Simulation summary

Within DFT-PBE, orthorhombic Hf1 Si2 Ti1 (Cmmm, no. 65) is found to have an atomic volume of 16.2 Å³ per atom.
Within DFT-PBEsol, LaAl2Ge2 (P-3m1) (remark: without LO-TO splitting) is found to have a highest-frequency Γ mode without LO–TO splitting of 295 1/cm.
tetragonal Cu1 In1 (P4/mmm, no. 123) (relaxed from Cmmm) was studied in DFT (LDA) (remark: doubtful), where its average electron speed at the Fermi level equals 12.23 10⁵ m/s.
A sheet of S3 Se1 Ti2 (uniaxial strain ε_xx = -1%, x ∥ shortest lattice vector) was studied in GFN1-xTB (tight binding), where its strain energy E_s equals 0.549 meV per atom and its σ_2D (uniaxial, tensile positive) equals -0.487 N/m.
monoclinic As6 Sb1 Sn5 (Cm, no. 8) ((100) in-plane biaxial strain of -1%) was studied in vdW-DF-cx, where its DOS within ~0.4 eV of E_F equals 0.398 states/eV per atom.
Within rigid-ion Morse (force field), orthorhombic Mg1 O4 Zn3 (Amm2, no. 38) is found to have an atomic volume of 12.3 Å³ per atom.
Within DFT-PBEsol, hexagonal Al4 Tb1 Y1 (P6/mmm, no. 191) is found to have a DOS within ~0.2 eV of E_F of 1.563 states/eV per atom, a spin polarization P close to the Fermi level of -73.10 % and a maximum local spin moment of 5.965 Bohr magnetons.
Within DFT-r2SCAN, hexagonal Er1 Si2 (P6/mmm, no. 191) ((0001) in-plane biaxial strain of -1%) is found to have a maximum local spin moment of 2.721 Bohr magnetons.